DFT results

[r²SCAN] Al3As7Ga4 [R3, no. 146], under 2 GPa pressure: directionally averaged hole effective mass (harmonic mean) = 0.199 m_e
[r²SCAN] AlCu2GaS4 [I-4, no. 82], under uniaxial strain of -1.5% in the [110] direction: directionally averaged hole effective mass (harmonic mean) = 0.665 m_e, strain energy per atom = 1.449 meV atom⁻¹, σ_uniaxial (tensile > 0) = -1.581 GPa
[PBEsol+D3(BJ)] C2H10BN [P21/c], at 1.5 GPa (remark: doubtful): directionally averaged hole effective mass (harmonic mean) = 2.735 m_e
[LDA] beta-Mg2O7P2 [C2/m, no. 12]: directionally averaged hole effective mass (harmonic mean) = 2.137 m_e
[PBEsol+U] F5GaZn [Immm, no. 71]: directionally averaged hole effective mass (harmonic mean) = 1.753 m_e
[r²SCAN] ScAl6BAs8 [P3m1]: directionally averaged hole effective mass (harmonic mean) = 0.263 m_e
[PBEsol] Au8SiGe3S12 [P1], on the lattice of Ag8SiGe3S12: directionally averaged hole effective mass (harmonic mean) = 0.930 m_e
[LDA] C5H13Cl3N2Mg [P21, no. 4]: directionally averaged hole effective mass (harmonic mean) = 5.108 m_e
[AM05] INaO2 [C2/c, no. 15]: directionally averaged hole effective mass (harmonic mean) = 2.823 m_e
[SCAN] CdO3Sn2 [Pmn21, no. 31], lattice fixed to that of Sn2MgO3: directionally averaged hole effective mass (harmonic mean) = 0.357 m_e
[HSE06] CdCl6InK [P312, no. 149] (remark: doubtful): directionally averaged hole effective mass (harmonic mean) = 5.419 m_e
[r²SCAN] Cd3Mg2Se3Te2 [R3m, no. 160], -3% (10-10) biaxial strain: directionally averaged hole effective mass (harmonic mean) = 0.339 m_e, strain energy per atom = 12.01 meV atom⁻¹, average in-plane stress (tensile positive) = -2.028 GPa
[r²SCAN+rVV10] Li2CdTe2 [P21/m], at 1 GPa: directionally averaged hole effective mass (harmonic mean) = 0.435 m_e
[r²SCAN+D3(BJ)] Cl6GdIn [C2/c, no. 15] (remark: doubtful): directionally averaged hole effective mass (harmonic mean) = 1.435 m_e
[LMBJ] BaFLiTe [P4/nmm, no. 129]: directionally averaged hole effective mass (harmonic mean) = 0.890 m_e
[r²SCAN] CuNb2O6 [C2/m, no. 12] (remark: not the ground state; doubtful): directionally averaged hole effective mass (harmonic mean) = 2.848 m_e
[r²SCAN+D3(BJ)] Br4Ge [I-42m, no. 121], under 3 GPa pressure (remark: doubtful): directionally averaged hole effective mass (harmonic mean) = 0.817 m_e
[LDA (VWN)] Sr2TeI2 [R-3m]: directionally averaged hole effective mass (harmonic mean) = 0.657 m_e
[LDA] C18H4F4N4S4 [P-1, no. 2]: directionally averaged hole effective mass (harmonic mean) = 3.173 m_e
[r²SCAN+rVV10] AlBr6Sb [C2/m, no. 12] (remark: doubtful): directionally averaged hole effective mass (harmonic mean) = 2.222 m_e
[PBEsol] Ba3Mg2Cu2As4 [P-3m1], +2% uniaxial strain along [11-20], other dimensions held (remark: doubtful: the gap is so narrow that the bands may be inverted): directionally averaged hole effective mass (harmonic mean) = 0.125 m_e
[PBEsol] CsRbSrH4 [Cmcm]: directionally averaged hole effective mass (harmonic mean) = 1.143 m_e
[optPBE-vdW] ordered Sn0.1Ge0.3Si0.6 [Imm2, no. 44] (remark: doubtful: the gap is so narrow that the bands may be inverted): directionally averaged hole effective mass (harmonic mean) = 0.146 m_e
[WC] BaBiHgK [F-43m, no. 216]: directionally averaged hole effective mass (harmonic mean) = 0.386 m_e